DFT results

Task: estimate the PBEsol result for Ga₄BP₄Sb in R3m (at 6 GPa).
Answer: lowest optical phonon at the zone centre (negative if imaginary) 33.42 cm⁻¹

Q: What does vdW-DF-cx give for VFe2Cu in I-4m2 (remark: doubtful)?
A: The density of states within about 0.2 eV of the Fermi level is 0.800 states/eV per atom, the mean Fermi velocity is 2.601 10⁵ m/s, the spin polarisation near the Fermi level is -55.56 % and the largest spin moment on one atom is 1.978 μB.

Task: estimate the r²SCAN+rVV10 result for BeO in P42/mnm.
Answer: calculated band gap 8.02 eV
Experimentally, BeO (P63mc) has a band gap of 10.6 eV.

Task: estimate the MACE-MPA-0 (machine-learned potential) result for Ni2In in Fd-3m.
Answer: energy of formation -0.03 eV/atom

Task: estimate the r2SCAN result for CaBeZn₂O₄ in I4̄2m (remark: doubtful: it relaxed to a cell whose proportions differ from the given one's by over 8%).
Answer: hole mass (harmonic mean over directions) 0.911 m_e

Task: estimate the vdW-DF result for PtCuAl2 in I-4m2.
Answer: calculated band gap 0.00 eV

Task: estimate the HSE03 result for SrMgCu₂Zn₂ in P3̄m1.
Answer: density of states within about 0.2 eV of the Fermi level 0.388 states/eV per atom

Q: What does AM05 give for CuGa3P2Te2 in P-4m2?
A: The lowest optical phonon at the zone centre (negative if imaginary) is 51.44 cm⁻¹.

Q: What does vdW-DF-C09 give for Al5Si in Cmmm (remark: doubtful: it includes the strain energy of another functional's geometry)?
A: The energy of formation is 0.06 eV/atom.

Q: What does HSE06 give for TlSiO₃ in P3̄1m?
A: The calculated band gap is 1.01 eV.

Task: estimate the PBEsol result for Ag₃BiSe₄ in P4̄3m (remark: without LO-TO splitting).
Answer: top optical phonon 174 cm-1

Q: What does r2SCAN give for Nb₂TiSnS₈ in P1̄ (+3% uniaxial strain along [001], other dimensions held)?
A: The calculated band gap is 0.00 eV.

Task: estimate the r2SCAN result for Cd₄Zn₂SeS₃Te₂ in C2 (-1.5% biaxial strain in the (001) plane).
Answer: calculated band gap 1.10 eV

Q: What does HISS give for Cu₂InAlS₄ in I4̄2m (-4.5% uniaxial strain along [001], other dimensions held)?
A: The calculated smallest direct gap is 2.518 eV, the energy relative to the unstrained cell is 13.39 meV/atom and the uniaxial stress, positive in tension is -4.965 GPa.

Q: What does HSEsol give for ZnHgTi₂O₆ in R3?
A: The calculated smallest direct gap is 3.977 eV.

Task: estimate the PET-OMat-S (machine-learned potential) result for PtNiCu₂ in P4/mmm.
Answer: shear modulus (Hill average) 63.54 GPa, Young's modulus (Hill average) 170.6 GPa, elastic constant C11 228.3 GPa, elastic constant C12 157.5 GPa, elastic constant C13 156.2 GPa and elastic constant C33 224.3 GPa